HfZrO4 in Pc, C on O's site next to Y on Zr's site, polar orthorhombic phase, Hf and Zr in alternate (001) planes, charge +2, spin 1/2, on the O site with 2 Hf and 2 Zr at a mean 2.19 Å, about C1 symmetry, nucleus: Zr with 6 O at 2.06 to 2.19 Å and 1 C at 2.34 Å, 2.34 Å from the atom with the most spin; HSE06 (remark: the isotropic part is numerically unsure by about 3 MHz; the isotropic part lacks core polarization); smallest-magnitude principal value of the ⁹¹Zr hyperfine tensor: 3.30 MHz; ⁹¹Zr principal hyperfine coupling constant of intermediate magnitude: 8.46 MHz; ⁹¹Zr principal hyperfine coupling constant of largest magnitude: -9.90 MHz
monoclinic zirconium(IV) oxide in P21/c, #14, pair made of a substitutional Ga impurity at the Zr site and a substitutional N impurity at the O site, charge +3, spin 1/2, on the O site with 3 Zr at a mean 2.09 Å, about C1 symmetry, nucleus: Zr with 6 O at 2.00 to 2.29 Å and 1 N at 2.79 Å, 2.79 Å from the atom with the most spin; HSE06 (remark: the isotropic part is numerically unsure by about 3 MHz; the isotropic part lacks core polarization); smallest-magnitude principal value of the ⁹¹Zr hyperfine tensor: 2.69 MHz; ⁹¹Zr principal hyperfine coupling constant of intermediate magnitude: 8.44 MHz; ⁹¹Zr principal hyperfine coupling constant of largest magnitude: 9.64 MHz
α-quartz silicon(IV) oxide in P3221, #154, pair made of a substitutional P impurity at the Si site and a substitutional Zr impurity at the Si site, charge 0, spin 1/2, about C1 symmetry, nucleus: Zr with 5 O at 1.92 to 2.76 Å, part of the defect, 3.15 Å from the atom with the most spin; HSE06 (remark: this charge is never the stable one; the isotropic part is numerically unsure by about 3 MHz; the isotropic part lacks core polarization); smallest-magnitude principal value of the ⁹¹Zr hyperfine tensor: -1.53 MHz; ⁹¹Zr principal hyperfine coupling constant of intermediate magnitude: -2.14 MHz; ⁹¹Zr principal hyperfine coupling constant of largest magnitude: -2.54 MHz
zirconium(IV) silicate (ZrSiO4) in I41/amd, #141, pair made of a substitutional F impurity at the O site and a substitutional La impurity at the Zr site, charge +1, spin 1/2, about C1 symmetry, nucleus: Zr with 8 O at 2.05 to 2.31 Å, 2.11 Å from the atom with the most spin; HSE06 (remark: the defect's images may have set the spin's place; the isotropic part is numerically unsure by about 3 MHz; the isotropic part lacks core polarization); smallest-magnitude principal value of the ⁹¹Zr hyperfine tensor: 9.88 MHz; ⁹¹Zr principal hyperfine coupling constant of intermediate magnitude: 10.6 MHz; ⁹¹Zr principal hyperfine coupling constant of largest magnitude: 11.6 MHz
hexagonal La2O3 in P-3m1, Zr on La's site next to interstitial H, charge +1, spin 1/2, about C1 symmetry, nucleus: Zr with 5 O at 2.05 to 2.22 Å and 1 H at 2.42 Å, part of the defect, 2.42 Å from the atom with the most spin; HSE06 (remark: hardly checked against measurements for such a metal; this charge is never the stable one; much of the isotropic part may be the PAW potential's error; the isotropic part is numerically unsure by about 3 MHz; the orbital term is left out, and may be large; the isotropic part lacks core polarization); smallest-magnitude principal value of the ⁹¹Zr hyperfine tensor: -166 MHz; ⁹¹Zr principal hyperfine coupling constant of intermediate magnitude: -174 MHz; ⁹¹Zr principal hyperfine coupling constant of largest magnitude: -229 MHz